DFT results

According to DFT-r2SCAN, Pb5C4Ge [I-4] has a D_calc of 9.204 g/cm3, a ⟨d_NN⟩ of 2.349 Å, a lattice parameter along the a axis of 8.691 Å, a c-axis lattice parameter of 5.525 Å and an average Pb-site bond length (first coordination sphere) of 2.330 Å.

At the DFT-r2SCAN level, hexagonal Ca2AgCuAs2 [P-6m2] shows a D_calc of 5.243 g/cm3, a ⟨d_NN⟩ of 2.718 Å, a lattice parameter along the a axis of 4.324 Å, a c-axis lattice parameter of 7.851 Å and an average of the 12 shortest interatomic distances from the Ca site of 3.176 Å.

According to DFT-PBEsol, tetragonal AuNi2Sn [P4/mmm] has a D_calc of 12.62 g/cm3, a ⟨d_NN⟩ of 2.665 Å, a lattice parameter along the a axis of 4.066 Å, a c-axis lattice parameter of 3.446 Å and an average of the 12 shortest interatomic distances from the Ni site of 2.735 Å.

According to DFT-r2SCAN, tetragonal CaMg3Rh4N4 [I-42m] has a D_calc of 5.796 g/cm3, a ⟨d_NN⟩ of 2.020 Å, a lattice parameter along the a axis of 5.256 Å, a c-axis lattice parameter of 12.04 Å, an average distance from Ca to its 4 nearest neighbors of 2.518 Å and an average distance from Mg to its 4 nearest neighbors of 2.351 Å.

At the DFT-PBEsol level, Hf2TaC2N [I4mm] shows a D_calc of 13.85 g/cm3, a ⟨d_NN⟩ of 2.237 Å, a lattice parameter along the a axis of 3.185 Å, a c-axis lattice parameter of 13.62 Å and an average of the 6 shortest interatomic distances from the Ta site of 2.251 Å.

At the DFT-HSE06 level, tetragonal HgIn2Se4 [P-42m] shows a D_calc of 5.989 g/cm3, a ⟨d_NN⟩ of 2.619 Å, a lattice parameter along the a axis of 5.840 Å, a c-axis lattice parameter of 6.065 Å and an average of the 4 shortest interatomic distances from the In site of 2.609 Å. Experiment gives HgIn2Se4 (tetragonal, I-4) a density of 6.331 g/cm³ (from X-ray lattice parameters).

At the DFT-r2SCAN level, hexagonal Cd2WMoN4 [P-6m2] shows a D_calc of 10.21 g/cm3, a ⟨d_NN⟩ of 2.200 Å, a lattice parameter along the a axis of 2.973 Å, a c-axis lattice parameter of 11.91 Å and an average of the 6 shortest interatomic distances from the Cd site of 2.434 Å.

According to rVV10, Ge2Sn3S7Se3 [P3m1] has a D_calc of 4.580 g/cm3, a ⟨d_NN⟩ of 2.605 Å, a lattice parameter along the a axis of 3.711 Å, a c-axis lattice parameter of 29.27 Å and an average of the 6 shortest interatomic distances from the Ge site of 2.584 Å.

According to DFT-PBEsol, tetragonal AgHfPd2 [P4/mmm] has a D_calc of 12.57 g/cm3, a ⟨d_NN⟩ of 2.792 Å, a lattice parameter along the a axis of 3.393 Å, a c-axis lattice parameter of 5.727 Å and an average of the 8 shortest interatomic distances from the Ag site of 2.798 Å.

At the DFT-r2SCAN level, rhombohedral RbK2LaCl6 [R3] shows a D_calc of 2.372 g/cm3, a ⟨d_NN⟩ of 2.909 Å, a lattice parameter along the a axis of 7.835 Å, a c-axis lattice parameter of 20.35 Å and an average of the 4 shortest interatomic distances from the Cl site of 3.104 Å.

According to DFT-r2SCAN, tetragonal InScB2N4 [I-42m] has a D_calc of 5.070 g/cm3, a ⟨d_NN⟩ of 1.770 Å, a lattice parameter along the a axis of 4.079 Å, a c-axis lattice parameter of 9.345 Å and an average of the 4 shortest interatomic distances from the Sc site of 2.050 Å.

According to r²SCAN+D3(BJ), trigonal TiPt3S6Te2 [P3m1] has a D_calc of 7.327 g/cm3, a ⟨d_NN⟩ of 2.482 Å, a lattice parameter along the a axis of 3.456 Å, a c-axis lattice parameter of 23.68 Å and an average of the 6 shortest interatomic distances from the Pt site of 2.530 Å.

At the DFT-PBEsol level, tetragonal Au2MgZnAs2 [P-4m2] shows a D_calc of 8.982 g/cm3, a ⟨d_NN⟩ of 2.659 Å, a lattice parameter along the a axis of 4.308 Å, a c-axis lattice parameter of 6.311 Å and an average of the 4 shortest interatomic distances from the Au site of 2.670 Å.

At the DFT-r2SCAN level, monoclinic Ga3AlBi3As [Pm] shows a D_calc of 6.569 g/cm3, a ⟨d_NN⟩ of 2.611 Å, a lattice parameter along the a axis of 7.579 Å, a lattice parameter b of 4.374 Å, a c-axis lattice parameter of 7.588 Å and a cell angle beta (conventional cell) of 109.5 °.

At the DFT-r2SCAN level, cubic MgHfIr2 [Fm-3m] shows a D_calc of 15.26 g/cm3, a ⟨d_NN⟩ of 2.748 Å, a lattice parameter along the a axis of 6.347 Å and an average of the 8 shortest interatomic distances from the Ir site of 2.748 Å.

At the DFT-r2SCAN level, rhombohedral In3Al2N5 [R3m] shows a D_calc of 5.773 g/cm3, a ⟨d_NN⟩ of 2.005 Å, a lattice parameter along the a axis of 3.349 Å, a c-axis lattice parameter of 41.63 Å and an average of the 4 shortest interatomic distances from the N site of 2.064 Å.

At the DFT-r2SCAN level, tetragonal Al2SnTe [I-42d] shows a D_calc of 4.108 g/cm3, a ⟨d_NN⟩ of 2.673 Å, a lattice parameter along the a axis of 6.223 Å, a c-axis lattice parameter of 12.54 Å and an average of the 4 shortest interatomic distances from the Al site of 2.703 Å.

At the DFT-HSE06 level, cubic NaAg2AlF6 [Fm-3m] shows a D_calc of 4.921 g/cm3, a ⟨d_NN⟩ of 2.051 Å, a lattice parameter along the a axis of 8.002 Å and an average of the 6 shortest interatomic distances from the Na site of 2.195 Å.

At the DFT-r2SCAN level, Hg3SSe2 [I-4m2] shows a D_calc of 7.730 g/cm3, a ⟨d_NN⟩ of 2.627 Å, a lattice parameter along the a axis of 4.316 Å, a c-axis lattice parameter of 18.26 Å and an average of the 4 shortest interatomic distances from the Hg site of 2.641 Å.

According to DFT-r2SCAN, cubic NiPt3Si8 [Pm-3m] has a D_calc of 7.878 g/cm3, a ⟨d_NN⟩ of 2.402 Å, a lattice parameter along the a axis of 5.678 Å and an average of the 8 shortest interatomic distances from the Ni site of 2.373 Å.

At the rVV10 level, triclinic AsP3O4F4 [P1] shows a D_calc of 2.660 g/cm3, a ⟨d_NN⟩ of 1.666 Å, a lattice parameter along the a axis of 5.306 Å, a lattice parameter b of 6.335 Å, a c-axis lattice parameter of 6.650 Å and an average distance from As to its 3 nearest neighbors of 1.828 Å.

According to DFT-r2SCAN, orthorhombic Zn2CuAl [Cmmm] has a D_calc of 6.665 g/cm3, a ⟨d_NN⟩ of 2.574 Å, a lattice parameter along the a axis of 5.147 Å, a lattice parameter b of 7.555 Å, a c-axis lattice parameter of 2.836 Å and an average of the 12 shortest interatomic distances from the Zn site of 2.695 Å.

At the DFT-r2SCAN level, In5Sb3Te3 [Pmm2] shows a D_calc of 5.436 g/cm3, a ⟨d_NN⟩ of 2.802 Å, a lattice parameter along the a axis of 4.558 Å, a lattice parameter b of 13.66 Å, a c-axis lattice parameter of 6.487 Å and an average distance from In to its 4 nearest neighbors of 2.830 Å.

According to DFT-r2SCAN, tetragonal Co3InAl2 [P4/mmm] has a D_calc of 7.698 g/cm3, a ⟨d_NN⟩ of 2.486 Å, a lattice parameter along the a axis of 2.864 Å, a c-axis lattice parameter of 9.087 Å and an average of the 8 shortest interatomic distances from the In site of 2.692 Å.

At the DFT-r2SCAN level, hexagonal HgTe [P6_3/mmc] shows a D_calc of 9.446 g/cm3, a ⟨d_NN⟩ of 3.069 Å, a lattice parameter along the a axis of 4.254 Å, a c-axis lattice parameter of 7.363 Å and an average of the 6 shortest interatomic distances from the Hg site of 3.069 Å. In the lab, HgTe (F-43m) shows a density of 8.079 g/cm³ (single crystal, 290 K).

According to DFT-r2SCAN, tetragonal Sc2AuAg [P4/mmm] has a D_calc of 8.352 g/cm3, a ⟨d_NN⟩ of 2.934 Å, a lattice parameter along the a axis of 3.383 Å, a c-axis lattice parameter of 6.860 Å and an average of the 8 shortest interatomic distances from the Au site of 2.924 Å.

According to DFT-r2SCAN, scheelite CaWO4 has a D_calc of 6.135 g/cm3, a ⟨d_NN⟩ of 1.897 Å, a lattice parameter along the a axis of 5.243 Å, a c-axis lattice parameter of 11.34 Å and an average of the 8 shortest interatomic distances from the Ca site of 2.453 Å. In experiments on CaWO4 (I41/a), the density is 6.1 g/cm³ (scheelite, synthetic) and a = 5.242, c = 11.372 Å (scheelite, 298 K, X-ray diffraction).

At the DFT-PBEsol level, Tl2SCl6 [Fm-3m] shows a D_calc of 4.879 g/cm3, a ⟨d_NN⟩ of 2.552 Å, a lattice parameter along the a axis of 9.618 Å and an average of the 12 shortest interatomic distances from the Tl site of 3.402 Å.

According to DFT-r2SCAN, tetragonal TiRuSi [I4mm] has a D_calc of 7.101 g/cm3, a ⟨d_NN⟩ of 2.541 Å, a lattice parameter along the a axis of 2.963 Å, a c-axis lattice parameter of 9.434 Å and an average of the 14 shortest interatomic distances from the Ti site of 2.819 Å.

At the DFT-r2SCAN level, tetragonal ZrIr2Ga [P4/mmm] shows a D_calc of 14.33 g/cm3, a ⟨d_NN⟩ of 2.762 Å, a lattice parameter along the a axis of 4.189 Å, a c-axis lattice parameter of 3.603 Å and an average of the 12 shortest interatomic distances from the Ga site of 2.829 Å.

According to DFT-r2SCAN, trigonal SrCaLi2P2 [P-3m1] has a D_calc of 2.734 g/cm3, a ⟨d_NN⟩ of 2.699 Å, a lattice parameter along the a axis of 4.317 Å, a c-axis lattice parameter of 7.658 Å and an average of the 3 shortest interatomic distances from the Li site of 2.497 Å.

At the DFT-r2SCAN level, tetragonal AgNi7 [P4/mmm] shows a D_calc of 9.467 g/cm3, a ⟨d_NN⟩ of 2.452 Å, a lattice parameter along the a axis of 2.536 Å and an average of the 12 shortest interatomic distances from the Ni site of 2.505 Å.